First-principles data

formula; case; theory; remark; result
H-covered Si(111); "reaction GeH3SiH3(g) + H* → GeH3* + SiH4(g) (exchange with a surface group; the molecule's Ge atom gives one of its own H atoms to the leaving group, and takes the surface's) at a surface Si atom, 1.15 nm² cell"; HSE06-D3(BJ)//r2SCAN+rVV10; not checked against measurements; "adsorption energy before reaction (negative if bound) -0.34 eV; reaction energy (from the separated reactants to the separated products) -0.42 eV; reaction energy (from the separated reactants to the adsorbed products, before desorption) -0.65 eV; desorption energy of the gaseous product 0.24 eV"
(101)-oriented alpha-cristobalite SiO2 with a silanol number of 4.9 OH/nm2 (all single silanols); "reaction O-WF5* + HCOOH → O-WF4(O2CH)* + HF (co-reactant's ligand exchange; following O-H* + WF6 → O-WF5* + HF; the grafted W is bonded to one O of the surface), in-plane supercell area of 1.63 nm²"; HSE06-D3(BJ)//r2SCAN+rVV10; not checked against measurements; "adsorption energy before reaction (negative if bound) -0.83 eV; reaction energy (from the separated reactants to the separated products) 0.32 eV; reaction energy (from the separated reactants to the separated products, at the best site found) 0.28 eV; reaction energy (from the separated reactants to the adsorbed products, before desorption) -0.22 eV; desorption energy of the gaseous product 0.54 eV"
H-terminated Ge(111) (one H per surface Ge atom); etch step (*Ge)GeH2Cl + HCl(g) → *GeH + GeH2Cl2(g) (HCl breaking the last Ge-Ge back bond), simulation cell of 1.25 nm²; RPBE//r2SCAN+rVV10; not checked against measurements; "adsorption energy before reaction (negative if bound) 0.00 eV; reaction energy (from the separated reactants to the separated products) -0.31 eV; reaction energy (from the separated reactants to the adsorbed products, before desorption) -0.19 eV; desorption energy of the gaseous product -0.12 eV"